## pentamolybdenum trisilicide (Mo5Si3) (I4/mcm), off-stoichiometric, +0.2 at.% Si
RPBE + transition-state theory with r2SCAN vibrations results
remark: the same calculation in r2SCAN missed its lab check on diffusion in compounds; a lower path may exist
Ea(Si, ⊥ c, 300 °C) for net transport, non-tracer: 4.70 eV
log10 of the mass-transport (not tracer) diffusion coefficient of Si in cm²/s at 100 °C in the basal plane: -64.1
log10 of the mass-transport (not tracer) diffusion coefficient of Si in cm²/s at 300 °C in the basal plane: -42.8
log10 of the mass-transport (not tracer) diffusion coefficient of Si in cm²/s at 400 °C in the basal plane: -36.6

## calcium disilicide (CaSi2) (R-3m), off-stoichiometric, +0.2 at.% Ca
PBEsol + transition-state theory with r2SCAN vibrations results
remark: the same calculation in r2SCAN missed its lab check on diffusion in compounds; a lower path may exist; may not be converged with the cell's size
Ea(Si, ∥ c, 300 °C) for net transport, non-tracer: 4.11 eV
log₁₀ of the c-axis Si diffusivity for net mass transport (not the tracer diffusivity) in cm²/s at 100 °C: -56.3
log₁₀ of the c-axis Si diffusivity for net mass transport (not the tracer diffusivity) in cm²/s at 300 °C: -36.7
log₁₀ of the c-axis Si diffusivity for net mass transport (not the tracer diffusivity) in cm²/s at 400 °C: -31.4

## ditantalum silicide (Ta2Si) (I4/mcm), at stoichiometry
RPBE + transition-state theory with r2SCAN vibrations results
remark: the same calculation in r2SCAN missed its lab check on diffusion in compounds; a lower path may exist
Ea(Si, ⊥ c, 300 °C) for net transport, non-tracer: 6.09 eV
log10 of the mass-transport (not tracer) diffusion coefficient of Si in cm²/s at 100 °C in the basal plane: -81.4
log10 of the mass-transport (not tracer) diffusion coefficient of Si in cm²/s at 300 °C in the basal plane: -52.7
log10 of the mass-transport (not tracer) diffusion coefficient of Si in cm²/s at 400 °C in the basal plane: -44.7

## nickel disilicide (NiSi2) (Fm-3m), off-stoichiometric, +0.2 at.% Ni
r2SCAN + transition-state theory with r2SCAN vibrations results
remark: this method missed its lab check on diffusion in compounds; which defect holds an off-stoichiometry is unsure; leaves out a mechanism that could be faster
diffusion activation energy Q of Si for net transport, not tracer diffusion, at 300 °C: 1.55 eV
log10 D_Si (cm²/s) at 100 °C, net transport, not tracer: -23.9
log10 D_Si (cm²/s) at 300 °C, net transport, not tracer: -16.6
log10 D_Si (cm²/s) at 400 °C, net transport, not tracer: -14.5
diffusion prefactor D0 for net transport of silicon, not tracer: 0.001 cm²/s
ΔV* for Si diffusion (net transport, not tracer): 0.70 atomic volumes

## zirconium disilicide (ZrSi2) (Cmcm), at stoichiometry
RPBE + transition-state theory with r2SCAN vibrations results
remark: the same calculation in r2SCAN missed its lab check on diffusion in compounds; a lower path may exist
Ea(Si, ∥ c, 300 °C) for net transport, non-tracer: 1.35 eV
log₁₀ of the c-axis Si diffusivity for net mass transport (not the tracer diffusivity) in cm²/s at 100 °C: -20.6
log₁₀ of the c-axis Si diffusivity for net mass transport (not the tracer diffusivity) in cm²/s at 300 °C: -14.2
log₁₀ of the c-axis Si diffusivity for net mass transport (not the tracer diffusivity) in cm²/s at 400 °C: -12.5